DFT results

| Crystal | Symmetry | System | Method | Remark | Surface energy per unit area [J/m^2] |
|---|---|---|---|---|---|
| Ti5Co4Al(101) | No. 123 | 5.7 Å film | PET-OMat-S (machine-learned potential) | - | 2.1 |
| V10Mo(001) | No. 12 | 5.6 Å film | PBEsol | - | 3.2 |
| V9Mo2(110) | No. 12 | 4.0 Å film | r2SCAN | - | 2.9 |
| RbGaSbH(11-20) | No. 156 | 8.7 Å film | N12 | doubtful: it includes the strain energy of another functional's geometry | 0.3 |
| Cr8Ru(110) | No. 139 | 12.1 Å film | MACE-MPA-0 (machine-learned potential) | - | 3.0 |
| ordered Mg0.8Zn0.2Y(110) | No. 123 | 10.3 Å film | HSE06 | doubtful: it includes the strain energy of another functional's geometry | 1.1 |
| BiF3(0001) | No. 165 | 10.7 Å film | SevenNet-0 (machine-learned potential) | - | 0.3 |
| CuSn2GaO4(100) | No. 12 | 16.9 Å film | SevenNet-l3i5 (machine-learned potential) | - | 0.2 |
| LaNiGa(11-20) | No. 194 | 4.3 Å film | PET-OMat-S (machine-learned potential) | - | 1.0 |
| Sc5Ir4In(110) | No. 123 | 4.4 Å film | vdW-DF2 | doubtful: it includes the strain energy of another functional's geometry | 1.1 |
| YNi2Ga | R-3m | (10-10) surface, 11.8 Å film | MACE-MPA-0 (machine-learned potential) | - | 1.4 |
| UAs | Pm-3m | (110) surface, 7.3 Å film | HSEsol | doubtful: it includes the strain energy of another functional's geometry | 1.0 |
| Ti2ZnN | P63/mmc | (10-10) surface, 12.9 Å film | r2SCAN | - | 2.4 |
| Hf5Ru4Zn(101) | No. 123 | 12.6 Å film | r2SCAN+SOC | doubtful: it includes the strain energy of another functional's geometry | 2.8 |
| In2AsSb | I-42d | (110) surface, 11.2 Å film | PBEsol | - | 0.5 |
| LaInO3(010) | No. 11 | 8.2 Å film | r2SCAN+SOC | doubtful: it includes the strain energy of another functional's geometry | 0.9 |